Within r²SCAN-D4//PBE0-D3(BJ), the gas-phase reaction BF2Cl → BF2 + Cl (remark: not checked against measurements) is found to have a bond dissociation enthalpy (BDE) at 298 K of 499.5 kJ mol⁻¹.
the nitrogen-on-oxygen substitutional defect in amorphous indium-gallium-zinc oxide (In:Ga:Zn molar ratio of 1:1:4) (at an O site originally bonded to Ga at 1.85 Å, Ga at 1.85 Å, Zn at 1.92 Å) was studied in DD-PBE0 (remark: a learned potential made the glass; not checked against measurements, and a related check on crystals missed; one site in one model), where its (−/+) CTL below the CBM equals 1.31 eV and its (−/+) CTL above the VBM equals 1.98 eV.
An O atom (bonded to 3 In and 1 Zn; to 3 In without the defect; 3.42 Å from the defect) at an O vacancy (charge +2; the missing O was bonded to 3 In and 1 Zn; nearest metals Zn at 1.9 Å, In at 2.3 Å, In at 2.6 Å, In at 2.7 Å and In at 3.2 Å) in amorphous oxide of In and Zn in the atomic ratio 2:1 was studied in HSE06 on r²SCAN geometries (remark: such values missed their lab check; a learned potential made the glass), where its ¹⁷O QCC (C_Q) equals 4.07 MHz.
Within RPA@PBEsol//r²SCAN+rVV10, InMe3 adsorbed on Si(100)-(2×1), with one H on each dimer atom (coverage 0.85 per nm², intact) (remark: not checked against measurements; at best metastable, as a reacted form is lower in r2SCAN+rVV10) is found to have an adsorption energy, defined as E(adsorbate/surface) − E(surface) − E(free adsorbate) of -0.39 eV.
Within transition-state theory on HSE06-D3(BJ)//r²SCAN+rVV10, the reaction O-[C3H9Si]* + MoCl5 → O-MoCl4* + [C3H9Si]Cl at a full inhibitor layer of (dimethylamino)trimethylsilane (bound by SiMe3(NMe2) + H* → SiC3H9* + C2H7N; 2.8 per nm²), less one molecule per cell, on Cu2O(100) with 5.6 bridging OH per nm² (a model of copper's native oxide) (1.43 nm² cell, gas at 10 Pa) (remark: not checked against measurements; an unconfirmed saddle; its electronic state is in doubt; with estimated vibrations) is found to have a log10 of the forward rate constant from the adsorbed state (s⁻¹) at 400 °C of -5.1.
the gas-phase reaction Ru(CO)4(PEt3) → Ru(CO)3(PEt3) + CO was studied in PBE0-D3(BJ) (remark: this method missed its lab check), where its bond dissociation enthalpy (BDE) at 298 K equals 155.2 kJ mol⁻¹ and its reaction entropy ΔS_r (298 K, 1 bar) equals 163 J/(mol K).
Within DFT (LDA), wurtzite GaN with Mg on 25% of the cation sites and Sn on 25% of the cation sites (stress-free, one quasi-random Ga24Mg12Sn12N48 cell, single domain) (remark: the same calculation in r2SCAN+rVV10 missed its lab check; the gap is narrow, which makes responses unsure) is found to have a 33 component of the piezoelectric strain tensor d of 6.4 pm/V, a 31 component of the piezoelectric strain tensor d of -3.0 pm/V, a 15 component of the piezoelectric strain tensor d of -5.4 pm/V and a d33,f (clamped film, along c) of 4.42 pm/V.
S on O's site in bixbyite In2O3 in Ia-3 (neutral, 1e20 defects/cm³) was studied in HSE06 (partly with r²SCAN force constants) + T-matrix and Boltzmann transport (remark: the same calculation in r2SCAN missed its lab check), where its κ_ph at T = 200 K equals 18.7 W/m-K, its κ_ph at T = 400 K equals 8.62 W/m-K and its κ_ph at T = 600 K equals 5.91 W/m-K.
Within TASK on r²SCAN+rVV10 geometries, 2H-MoS2:P (P63/mmc, 6.25% S-site substitution, [P] = 2.3×10²¹ cm⁻³) (bulk layered crystal, periodic array of neutral dopants, at the undoped r2SCAN+rVV10 lattice, no spin-orbit coupling) (remark: the same calculation in HSE06 missed its lab check) is found to have an optical mass of the pristine host at the same hole density with compensating jellium of 0.946 mₑ and an unscreened plasma frequency ħω_p (undoped host, same hole density, compensating jellium) of 1.83 eV.
loss of neutral N2 on electron ionization of gas-phase Ir(N2) to leave Ir⁺ and 2 free electrons was studied in CCSD(T)//ωB97X-D3(BJ) (remark: not checked against measurements; a large triples correction; a ground state's spin is unsure), where its thermochemical threshold at 0 K equals 9.59 eV.
a Si dangling bond (backed by three O) with added H near the interface of SiO2 on Si(001) (model 3) (3.6 Å into the amorphous SiO2 from interface 2) was studied in DFT-r2SCAN (remark: one site in one model; a lower structure may be missing; the same calculation in HSE06 missed its lab check), where its dissociation energy for release of a free H atom, defect charge q = 0 in both initial and final states equals 4.21 eV, its energy gained on binding a free hydrogen atom when the Fermi level lies at the valence band maximum of silicon equals 4.21 eV, its H detachment energy to a free atom (electron chemical potential at Si midgap, positive if bound) equals 4.21 eV and its binding energy referenced to a single H atom in vacuum (n-type limit with E_F at the Si CBM, positive for exothermic binding) equals 4.21 eV.
Within optB88-vdW//rev-vdW-DF2, the reaction SiH2I2* → SiH2I* + I* on Si-terminated ZrSi2(021) (axes c < a < b) (remark: not checked against measurements) is found to have a reaction energy relative to isolated adsorbed species, without coadsorbate interactions of -1.73 eV.
Within PW6B95-D3(BJ)//ωB97X-D3(BJ), the gas-phase abstraction RhCl(CO)2 + H → Rh(CO)2 + HCl (remark: the same calculation in ωB97M-V missed its lab check on transition metals' reaction enthalpies) is found to have an enthalpy of reaction at 298 K of -76.9 kJ mol⁻¹.
an isolated neutral C–Ba atom pair (lowest electronic state found, spin-unrestricted) was studied in scalar-relativistic CCSD(T) (remark: unlike r2SCAN's), where its 2M_S at R = 0.15 Å equals 0.00, its 2M_S at R = 0.2 Å equals 0.00 and its 2M_S at R = 0.25 Å equals 0.00.
Within HSE06 on r²SCAN geometries, an H atom (neighbours Zn at 1.71 Å (which has 3 O), Zn at 1.85 Å (3 O), Zn at 1.96 Å (4 O); nearest O at 2.57 and 2.59 Å; H at 1.96 Å) at an O vacancy holding two H (charge +1; as two H on metals; the missing O was bonded to 4 Zn; nearest metals Zn at 1.8 Å, Zn at 1.9 Å, Zn at 1.9 Å, Zn at 2.1 Å and Ga at 3.5 Å) in amorphous indium gallium zinc oxide with an atomic ratio of In:Ga:Zn = 5:1:6 (remark: a learned potential made the glass; the structure isn't a minimum in HSE06; this form is never the stable one in HSE06) is found to have a s-like net spin within the atom's PAW radius of 0.111 electrons.
Within PBE0-D3(BJ)//ωB97X-D3(BJ), the gas-phase dissociative electron attachment e⁻ + MoCl3(OiPr) → MoCl3⁻ + OiPr (remark: not checked against measurements) is found to have a thermochemical threshold at 0 K of 0.94 eV.